DFT results

crystal, symmetry, theory, remark, direction-averaged hole mass m_h (harmonic mean) [mₑ]
MgGaAlS3Te, P1, DFT (r2SCAN), doubtful, 1.369
Al2SrAs2, "P6_3/mmc, hexagonal", r²SCAN+D3(BJ)-ATM, -, 0.188